Simulation summary

| Crystal | Symmetry | System | Method | Remark | Result |
|---|---|---|---|---|---|
| zinc-blende indium arsenide | F-43m | W on the In site, q = +1, 2 unpaired spins | DFT-PBEsol | the host's gap nearly or wholly closes in this functional | force constant k of the W–As stretch (4 nearest As atoms) 9.1 eV/Å² |
| layer of (001)-oriented m-HfO2 with an amorphous SiO2 underlayer | - | interstitial H (charge +1; 3.3 Å into the amorphous SiO2 from the interface; nearest its centre are H at 0.0 Å, O at 1.0 Å and O at 2.2 Å) in a stack | PBEsol on HSE06 geometries | atoms' shifts narrowly missed their lab check; one small model of the interface | initial-state Si 2p BE with the defect minus that without it, for one atom 3.7 Å from the defect center 0.71 eV; initial-state O 1s BE with the defect minus that without it, for one atom 3.8 Å from the defect center 0.32 eV; initial-state O 1s BE with the defect minus that without it, for one atom 4.0 Å from the defect center 0.42 eV; initial-state Si 2p BE with the defect minus that without it, for one atom 4.1 Å from the defect center 0.26 eV |
| cubic AlGa7As8 | F-43m | Cd on the Ga site, site 24g of an ordered alloy, 4 As neighbours, ⟨d⟩ = 2.46 Å | DFT-r2SCAN | - | distance between Cd and its nearest neighbor As in the -1 charge state 2.57 angstrom; off-center displacement of Cd (charge state -1) 0.03 angstrom |
| amorphous In-Ga-Zn-O (In:Ga:Zn = 1:3:2) | - | Ga atom (bonded to 4 O; 2.80 Å from the defect) at interstitial H (charge -1; as H on metal; nearest metals Zn at 1.8 Å, In at 2.0 Å, Zn at 2.6 Å, Ga at 2.8 Å and Ga at 2.9 Å) | DFT-r2SCAN | not checked against measurements; a learned potential made the glass; usually not the lowest form at this charge; without the cell's charged background, about 0.2 eV higher per unit of positive charge; with the core hole its sign may differ | Ga 1s BE shift (initial state only) vs. mean Ga BE of the defect-free film -0.37 eV; initial-state Ga 1s core-level binding energy shift relative to the same atom in the defect-free structure -0.16 eV |
| (CH3)3CNH2* dissociation to (CH3)3CNH* + H* on PF3/Mo(110) with 3.6 PF3 species/nm² | - | 1.12 nm² of surface per periodic cell | harmonic transition-state theory on rev-vdW-DF2 | this method missed its lab check on clean surfaces' barriers; may be too fast, as any rise to the separated fragments isn't counted | log10 of the forward rate constant in s⁻¹ at 200 °C 5.3; log10 of the forward rate constant in s⁻¹ at 300 °C 6.6; log10 of the forward rate constant in s⁻¹ at 400 °C 7.6 |
| a-In-Zn-O (cation ratio In:Zn = 1:1) | - | O atom (neighbours Zn at 1.95 Å (which has 4 O), In at 2.07 Å (5 O), In at 2.13 Å (5 O); 3.56 Å from the defect) at an O vacancy (charge 0; the missing O was bonded to 1 In and 3 Zn; nearest metals In at 1.5 Å, Zn at 1.9 Å, Zn at 2.2 Å, Zn at 2.9 Å and Zn at 3.3 Å) | HSE06 on r2SCAN geometries | such values missed their lab check; a learned potential made the glass | C_Q(¹⁷O) 5.47 MHz; asymmetry parameter η of the electric field gradient tensor 0.62 |
| reaction Ru(cyclo[C(CH2CH2)CHCHCHCH])(EtCp)* → Ru(EtCp)* + cyclo[C(CH2CH2)CHCHCHCH]* on Ru(10-11) | - | - | harmonic transition-state theory on optB88-vdW//rev-vdW-DF2 | the same calculation in rev-vdW-DF2 missed its lab check on barriers; an adsorbate's ring lies on the surface, and has nearly left its metal | log10 of the forward rate constant in s⁻¹ at 200 °C 11.5; log10 of the forward rate constant in s⁻¹ at 300 °C 11.8; log10 of the forward rate constant in s⁻¹ at 400 °C 12.0 |
| thermal ALD of Cu on the (111) surface of Cu with an Cu(P(CH3)3)(acac) pulse then a N2O pulse | - | doses: 10 Pa for 2 s then 100 Pa for 10 s, with 5 s purges, acac: acetylacetonate | a mean-field microkinetic model on r2SCAN+rVV10//rev-vdW-DF2 (worse than guessing on published processes) | this model missed its lab check; the model has no sink for the precursor's carbon, so any that stays limits growth; saturation is unsure, as dense layers rebuild the surface; unlimited, CVD-like growth from an endless supply of gas, with solid C favoured | net Cu GPC at 300 °C 110 atoms/nm²; net Cu GPC at 400 °C 230 atoms/nm² |
| surface reaction SiHF3_ads → SiHF2_ads + F_ads on CoSi2(110), Co/Si termination | - | - | optB88-vdW//rev-vdW-DF2 | not checked against measurements | Δ_rE for separately adsorbed species -0.32 eV |
| Co | P63/mmc | cleavage on the (11-20) plane, cut between atomic planes 1.23 Å apart | r2SCAN on rescaled PBEsol geometries | not checked against measurements | Griffith work of fracture after relaxation in a 1×1 in-plane cell (both fracture surfaces together) 4.92 J m⁻²; sum of the unrelaxed surface energies of the two cleavage faces (γ_1 + γ_2) 5.12 J m⁻²; ideal cleavage strength (rigid separation, estimated at the opening where the PBEsol stress peaks) 29.6 GPa |
| a Ge vacancy near the interface of HfO2 on Ge(001) | - | 4.7 Å into the Ge from interface 1, the upper (001) face of Ge against HfO2, at a site bonded to 4 Ge | DFT-HSE06 | one site in one model; one charge is only metastable; not converged with the cell's size; this method missed its lab check | trap energy E_T − E_V for the -3/-4 transition, with respect to the a-HfO2 valence band 2.85 eV; E_CBM(a-HfO2) − ε(-3/-4) 2.70 eV |
| a C vacancy near the interface of Al2O3 on 4H-SiC(0001) | - | 4.0 Å into the 4H-SiC from interface 1, the Si face, (0001), of 4H-SiC against Al2O3, at a site bonded to 4 Si | DFT-HSE06 | one site in one model; this method missed its lab check; includes rebonding | vertical transition level for charge -1 to -2 above the VBM of 4H-SiC 3.57 eV; E_relax after vertical transition (-1 → -2) 0.76 eV; vertical transition level for charge -2 to -1 above the VBM of 4H-SiC 2.11 eV; E_relax after vertical transition (-2 → -1) 0.70 eV; configuration-coordinate difference ΔQ between the -1 and -2 charge states 6.2 amu^½ Å |
| elementary step Rh(CH2CHCH2)3* → Rh(CH2CHCH2)2(CH2CHCH)* + H* on H-covered Rh(211) with 11.2 preadsorbed H atoms per nm² | - | 1.78 nm² of surface per periodic cell | harmonic transition-state theory on optB88-vdW//rev-vdW-DF2 | the same calculation in rev-vdW-DF2 missed its lab check on clean surfaces' barriers; only an estimate, as no saddle converged; may be too fast, as any rise to the separated fragments isn't counted | log10 of the forward rate constant in s⁻¹ at 200 °C 12.7; log10 of the forward rate constant in s⁻¹ at 300 °C 12.8; log10 of the forward rate constant in s⁻¹ at 400 °C 13.0 |
| orthorhombic Pmc2₁ MgZnO2 with Nb at 2.6×10²¹ cm⁻³ on 12.5% of Mg sites | - | ordered alloy supercell, periodic charge-neutral doping, pristine r2SCAN lattice constants, SOC not included | DFT-r2SCAN | not checked against measurements | Nb character at the bottom of the conduction band 3.0 %; CBM spin splitting (minority − majority) 0.089 eV |
| low-density amorphous InGaZnO4 (5.24 g/cm³) | - | O atom (neighbours Ga at 1.83 Å (which has 4 O), Ga at 1.83 Å (4 O), In at 2.28 Å (6 O)), undefected host, quenched structure no. 7, broadening width 1 eV, energies corrected to reproduce the experimental peak in ZnO | LAK with a full core hole on r2SCAN geometries | not checked against measurements; a learned potential made the glass | O K-edge XANES peak height (absolute cross section, peak 1 of 3) 0.93 Mb; σ_abs at O K-edge peak 2 of 3 0.75 Mb; absolute height of the 3rd of 3 oxygen K-edge absorption peaks 0.46 Mb |
| amorphous In-Ga-Zn-O (In:Ga:Zn = 1:1:4) | - | O atom (bonded to 2 In, 1 Ga and 1 Zn; 3.68 Å from the defect) at interstitial H (charge -1; as a hydroxyl; nearest metals Ga at 2.4 Å, Ga at 2.6 Å, Ga at 2.6 Å, Zn at 2.7 Å and Zn at 2.8 Å) | DFT-r2SCAN | not checked against measurements; a learned potential made the glass; it may ionize in a larger cell; metals trap two of the electrons, and in HSE06 such forms are almost never as stable as charge +1; includes a lasting rearrangement of the glass; without the cell's charged background, about 0.2 eV higher per unit of positive charge; with the core hole its sign may differ | O 1s BE shift (initial state only) vs. mean O BE of the defect-free film 0.00 eV; initial-state O 1s core-level binding energy shift relative to the same atom in the defect-free structure -0.01 eV |
| α-quartz SiO2(0001) with 9.7 OH per nm², all in geminal Si(OH)2 pairs | - | etch step (*O)2SiF2 + HF(g) + NH3(g) → (*O)SiF3 + *OH + NH3(g) (HF breaking the Si-O back bond, with NH3 as the proton's relay), simulation cell with a 1.44 nm² cross-section parallel to the surface | RPBE//r2SCAN+rVV10 | not checked against measurements; a better way to the gas may need less | energy change on desorption of the gaseous product 0.07 eV |
| magnesium-doped Si3Ge (P-4m2) containing 7.5×10²⁰ cm⁻³ of substitutional Mg_Si (2.08% of that sublattice) | - | chemically ordered alloy, supercell of neutral dopants, mm2 dopant site with 2 Si and 2 Ge nearest neighbors, lattice constants from undoped r2SCAN | DFT-r2SCAN | not checked against measurements; the moment in the relaxation may come from a coarse k-mesh | magnetic moment per impurity atom 0.77 μB |
| amorphous In-Ga-Zn oxide (In:Ga:Zn = 3:1:1) | - | Zn atom (bonded to 3 O; to 4 O without the defect; 3.44 Å from the defect) at an O vacancy holding two H (charge +2; as one H on metal and a hydroxyl; the missing O was bonded to 2 In and 1 Ga; nearest metals Ga at 1.7 Å, In at 2.3 Å, In at 2.9 Å, In at 3.3 Å and Zn at 3.4 Å) | DFT-r2SCAN | such values missed their lab check; a learned potential made the glass; includes a lasting rearrangement of the glass | ⁶⁷Zn quadrupole coupling constant (C_Q) 46.2 MHz; asymmetry parameter η of the electric field gradient tensor 0.18 |
| reaction Ta(CH3)3Cl2(g) + 35/4 SiH2Cl2(g) → TaSi2(s) + 15/4 SiCl4(g) + 3 SiH3CH3(g) + 2 H2(g) + 9/2 HCl(g) | - | - | r2SCAN+rVV10//rev-vdW-DF2 | this method missed its lab check, putting depositions too far uphill | ΔE_elec of reaction 0.28 eV; reaction free energy at 200 °C with each gas at 1 bar -1.06 eV; reaction free energy at 300 °C with each gas at 1 bar -1.31 eV; reaction free energy at 400 °C with each gas at 1 bar -1.56 eV |
| cubic CdMg3Te4 | P-43m | Ru on the Cd site, alloy with ordered site occupancies | DFT-HSE06 | - | no-phonon line energy for hole trapping by the defect in charge state -1 1.74 eV; structural relaxation energy after a defect of charge -1 captures a hole 0.17 eV; vertical emission energy for radiative hole capture by the -1 state 1.56 eV; emission bandwidth at 300 K for hole capture by a center of charge -1 0.22 eV |
| initially bare Al(111), then modified (added O: 10.9 per nm²) | - | recoil ejection of O from the surface, kick along the outward normal to the O atom, which has 3 O-Al bonds to the surface and lies 0.02 Å below the highest atom, 0.83 nm² cell at 0 K | r2SCAN molecular dynamics | not checked against measurements | outward kinetic energy of escaped oxygen (estimated, 10.81 eV recoil) 0.42 eV; outward kinetic energy of escaped oxygen (estimated, 11.23 eV recoil) 1.22 eV; outward kinetic energy of escaped oxygen (estimated, 12.13 eV recoil) 2.44 eV |
| bare anatase TiO2(101) | - | ordered monolayer of the alcohol C10H5F17O (R-OH → RO* + H*, R = 1H,1H,2H,2H-perfluorodecyl, H* on a surface anion), 3.45 molecules per nm², 2 per cell | optB88-vdW on rev-vdW-DF2 geometries | not checked against measurements; protons moved, so the layer isn't quite the equation's product | average reaction energy per adsorbate (uncoated surface and gas as reference, negative = favourable) -2.17 eV |
| amorphous Ga2O3 (a-Ga2O3) | - | O atom (bonded to 3 Ga; 3.83 Å from the defect) at interstitial H (charge -1; as a hydroxyl; nearest metals Ga at 2.4 Å, Ga at 2.4 Å, Ga at 2.5 Å, Ga at 3.0 Å and Ga at 3.2 Å) | DFT-r2SCAN | such values missed their lab check; a learned potential made the glass; metals trap two of the electrons | C_Q(¹⁷O) 6.30 MHz; asymmetry parameter η of the electric field gradient tensor 0.10 |